Calculated properties

| Compound | Space group | Theory | Result |
|---|---|---|---|
| Y5In4 | P6_3/mcm | DFT-r2SCAN | saturation magnetic polarisation Js 0.036 T; Fermi-level spin polarization 20 % |
| CaSnSe2 | P4/mmm | r²SCAN+rVV10 | real dielectric function ε1(633 nm) 11; imaginary part of the dielectric function at 633 nm 18 |
| Y3RuO7 | Amm2 | DFT-r2SCAN | B/G 1.71; longitudinal wave velocity 6.48 km s⁻¹; transverse sound velocity 3.72 km s⁻¹; average sound velocity 4.13 km s⁻¹; Debye temperature TD 526 K; minimum lattice thermal conductivity 1.4 W/(m K) |
| Zr3Te2 | I4/mmm | r²SCAN+rVV10 | real dielectric function ε1(633 nm) 9.9; imaginary part of the dielectric function at 633 nm 8.8 |
| V2MoIn | P4/mmm | DFT-r2SCAN | density of electronic states at εF 0.35 per eV per atom |
| ZrPtAl | P-62m | DFT-r2SCAN | mean Bader effective charge QB of Zr 1.72 e; mean Bader effective charge QB of Pt -3.38 e; mean Bader effective charge QB of Al 1.66 e |
| C12H8CdN2O5 | P-1 | DFT-r2SCAN | band gap Eg neglecting spin-orbit coupling (r2SCAN) 2.82 eV |
| Cs4UCl7 | C2/m | r²SCAN+U | conduction-band effective mass 2.10 m₀ |
| Ta2FeRh | P4/mmm | DFT-r2SCAN | average Bader volume of Ta 14.4 Å^3; average Bader volume of Fe 13.5 Å^3; average Bader volume of Rh 18.1 Å^3 |
| Ta2RuPtSn2 | I-42d | DFT-r2SCAN | magnitude of e²qQ/h at the Ru site 11.6 MHz; highest Ru NQR frequency 3.48 MHz; zz component of the Sn electric-field-gradient tensor in its principal axis system -6.21 ×10²¹ V/m²; Sn quadrupolar asymmetry parameter ηQ 0.80 |
| Zr6GaSb2 | P-62m | DFT-r2SCAN | Zr 4d partial density of states at the Fermi level per eV per Zr atom 0.40; Ga 4s partial density of states at the Fermi level per eV per Ga atom 0.006; Ga 4p partial density of states at the Fermi level per eV per Ga atom 0.051; Sb 5s partial density of states at the Fermi level per eV per Sb atom 0.001; Sb 5p partial density of states at the Fermi level per eV per Sb atom 0.054 |
| Tl2FeSnF6 | Pmmn | r²SCAN+U | CB effective mass mn* within the layers 0.62 m₀; electron DOS mass mde 2.3 m₀; Nc at 300 K 9e+19 cm⁻³; energy of the next same-spin conduction band above the lowest conduction band 0.18 eV; density of states effective mass of holes 24 m₀; effective density of states for holes at T = 300 K 3e+21 cm⁻³ |
| HgPuI2 | R3m | r²SCAN+rVV10 | magnetic moment at the Pu site 5.38 Bohr magnetons |
| LiCuMnCl4 | Imma | r²SCAN+U | VB1–VB2 splitting in the spin channel of the VBM 0.00 eV |
| Ag3Pd3GaO8 | C2/m | DFT-r2SCAN | ΔHf -0.64 eV per atom |
| Sc(NH3)3Cl3 | P-1 | r²SCAN+rVV10 | mean atomic volume 11.7 Å³ per atom |
| Ac2HgPuO8 | P2/m | DFT-r2SCAN | NN Hg–O separation 1.97 Å; NN Pu–O separation 1.97 Å; NN Ac–O separation 2.45 Å |
| Pt3Zn | C2/m | DFT-r2SCAN | mean Bader effective charge QB of Pt -0.24 e; mean Bader effective charge QB of Zn 0.72 e |
| Ag3Br3F | Cmcm | r²SCAN+rVV10 | interband ε2 at 0.5 eV 9.6; interband ε2 at 0.75 eV 9.7; interband ε2 at 1 eV 3.1; interband ε2 at 1.25 eV 1.2; interband ε2 at 1.5 eV 0.79; interband ε2 at 2 eV 0.75 |
| Cu3GeSe4 | I-42m | DFT-r2SCAN | centre of gravity of the occupied Se 4p states with respect to the Fermi energy -3.59 eV |
| rhombohedral Mn5Al8 | - | DFT-r2SCAN | mean atomic volume 14.5 Å³ per atom |
| AgMo3O6(PO4)2 | P2_1/m | DFT-HSE06 | highest Mo on-site moment magnitude within atom-centered spheres 0.39 Bohr magnetons |
| Mg2Au3Al5 | Cmc2_1 | DFT-r2SCAN | n(Au 5d) per atom summed over filled states 9.6; centre of gravity of the occupied Au 5d states with respect to the Fermi energy -5.99 eV; n(Al 3p) per atom summed over filled states 2.5; centre of gravity of the occupied Al 3p states with respect to the Fermi energy -3.74 eV |
| HfPdCuZn | F-43m | DFT-r2SCAN | abs. cross section per particle volume (small sphere in water, 400–700 nm) 22 μm²/μm³; abs. cross section per particle volume (small sphere in water, 700–1350 nm) 5.8 μm²/μm³ |